Simulation summary

| formula | symmetry | functional | O2 mass uptake (step 1) [%] |
|---|---|---|---|
| CsHgAsS4 | I-4, tetragonal | r2SCAN+rVV10 | 6.0 |
| tin hypothiodiphosphate | R-3, rhombohedral | r2SCAN+rVV10 | 7.6 |
| CsKTe3 | Cmc21, orthorhombic | r2SCAN+rVV10 | 4.3 |
| CuAu3S2 | C2/m, monoclinic | DFT-r2SCAN | 8.9 |
| IrSiP | Pmn21, orthorhombic | DFT-r2SCAN | 2.1 |
| HgAu2Se2 | C2/c | r2SCAN+rVV10 | 3.5 |
| Pb2S3 | Pnma, orthorhombic | r2SCAN+rVV10 | 25.1 |
| antimony tritelluride | C2/m, monoclinic | r2SCAN+D4 | 7.7 |
| Cs2Hg6Te7 | P42nm, tetragonal | r2SCAN+rVV10 | 2.0 |
| ordered W0.5Mo0.5Te2 | P-6m2, hexagonal | r2SCAN+rVV10 | 4.0 |